First-principles data

compound & symmetry & theory & calculated bandgap [eV] \\
\hline
RbSc₅Te₈ & C2/m, No. 12 & r2SCAN+rVV10 & 0.59 \\